{"compound": "Li8VO6", "space_group": "R-3, No. 148", "system": "(0001)-plane biaxial strain: +2.25%", "method": "PW91", "remark": "doubtful", "spin polarization near the Fermi level [%]": 98.97}